Simulation summary

## Ti2GeC MAX phase, cell and coordinates from the r²SCAN meta-GGA
DFT-r2SCAN results
resistivity–mean free path product for transport along a, constant-λ approximation: 11.5 ×10⁻¹⁶ Ω m²
ρ₀λ product along c (constant mean free path approximation): 15.4 ×10⁻¹⁶ Ω m²
resistivity times electron mean free path (same λ for all states, from the directional mean of the conductivity): 12.5 ×10⁻¹⁶ Ω m²

## HfO2(001) (monoclinic, clean surface), ordered monolayer of the alcohol C4H10O (R-OH → RO* + H*, R = butyl, H* on a surface anion)
r²SCAN+rVV10 on rev-vdW-DF2 geometries results
remark: this kind of calculation missed its lab check
surface density that minimises the energy per molecule, of the two values 2.53 and 3.79: 2.53 molecules/nm²

## α-quartz silica [No. 154], P-for-O substitution (P_O), M_tot = 1 μ_B at q = 0, M_tot = 0 μ_B at q = -1
DD-r²SCAN results
mass-weighted lattice relaxation ΔQ between the 0 and -1 charge states: 1.72 amu^½ Å
maximum displacement of any atom between the q = 0 and q = -1 geometries: 0.11 Å

## baddeleyite (zirconium dioxide), H–F complex (H_i–F_i), charge -1, spin 1/2, about C1 symmetry, nucleus: H with 1 O at 0.97 Å and 1 Zr at 2.43 Å, part of the defect, 2.43 Å from the atom with the most spin
PBEsol on HSE06 geometries results
remark: this charge is never the stable one
¹H isotropic hyperfine coupling constant: 8.75 MHz
¹H dipolar hyperfine coupling T (A∥ = a_iso + 2T): 1.68 MHz
N↑ − N↓ in the atom's Voronoi cell: 0.012 electrons

## a-InGaZnO4 obtained at a quenching rate of 270 K ps⁻¹, Ga atom (bonded to 5 O at 1.87 to 2.21 Å), non-defective cell, melt-quench realization 4
LAK on r²SCAN geometries results
remark: such values missed their lab check; a learned potential made the glass
⁷¹Ga quadrupolar coupling constant C_Q: -24.4 MHz

## silicon, H–vacancy complex (H_i–Vac_Si), charge 0, spin 1/2, about Cs symmetry, nucleus: Si with 4 Si at 2.36 Å, 3.8 Å from the atom with the most spin
r²SCAN on HSE06 geometries results
N↑ − N↓ in the atom's Voronoi cell: 0.037 electrons

## CoSi2 [Fm-3m], free-standing 0.92 nm thick (111) film, 9 atomic layers, both faces Si-terminated and cut 0.77 Å above the next Co layer, 300 K, current along [1-21]
PBEsol on rescaled r²SCAN geometries results
remark: not checked against measurements
G_ball/W (ΔEF = -0.2 eV): 12.6 G₀/nm
G_ball/W (ΔEF = -0.1 eV): 12.6 G₀/nm
G_ball/W (ΔEF = +0.1 eV): 9.76 G₀/nm
G_ball/W (ΔEF = +0.2 eV): 7.76 G₀/nm

## tetragonal (P42/nmc) ZrO2 with Al on 6.25% of the cation sites, Sc on 6.25% of the cation sites and compensating vacancies on 3.12% of the O sites, stress-free, one quasi-random Zr28Al2Sc2O62 cell
DFT (LDA) results
remark: the same calculation in r2SCAN+rVV10 missed its lab check; the tetragonal cell is distorted, and is tetragonal only on average
mean static dielectric constant at fixed strain: 29.4
lowest principal clamped static permittivity ε^S: 23.9
intermediate principal low-frequency dielectric constant at constant strain, ionic plus electronic: 31.4
highest principal static relative permittivity at constant strain: 32.9

## RuCl2(CO)3_ads → RuCl(CO)3_ads + Cl_ads on aluminum-terminated RuAl(100)
harmonic transition-state theory on optB88-vdW//rev-vdW-DF2 results
remark: the same calculation in rev-vdW-DF2 missed its lab check on barriers; it probably has a faster way to split; no saddle, as the path falls straight to the products
log10 k_fwd (s⁻¹) at 200 °C: 10.6
log10 k_fwd (s⁻¹) at 300 °C: 10.9
log10 k_fwd (s⁻¹) at 400 °C: 11.2
log10 of the reverse reaction rate per site in s⁻¹ at unit coverages and 300 °C: 5.3
log10 of the reaction probability per incident gas molecule at 300 °C: 0.0

## amorphous Si3N4 with 4.3 NH2 and 4.3 NH per 100 Å² of surface, MoCl5 adsorbed on a full inhibitor layer of hexafluoroacetylacetone (enol) (bound by Hhfac + NH2* → C5HO2F6* + NH3; 1.7 per nm²), 10 Pa gas pressure, 1.16 nm² cell
transition-state theory on HSE06-D3(BJ)//r²SCAN+rVV10 results
remark: not checked against measurements; its electronic state is in doubt; one patch of a glass that a learned potential made; the slab has a lower form; with estimated vibrations
log10(equilibrium coverage) of the molecularly adsorbed species at 400 °C, as a fraction of sites and with reactions neglected: -9.7

## InAs (F-43m) with Zn on 1.56% of the In sites (2.8×10²⁰ cm⁻³), periodic array of neutral dopants, at the undoped r2SCAN+rVV10 lattice, no spin-orbit coupling
TASK on r²SCAN geometries results
remark: not checked against measurements
Fermi level position below the valence band maximum of the undoped host at the same hole concentration with a jellium background: 0.119 eV

## SiBr(CH3)3 adsorbed on Mo(110)
rev-vdW-DF2 results
ΔE_ZPE upon adsorption: -0.01 eV
net Bader charge of the adsorbate: -0.05 e
adsorption-induced work function change at a coverage of one adsorbate per 1.12 nm²: -1.33 eV
highest harmonic vibrational frequency of the adsorbate: 3033 cm^-1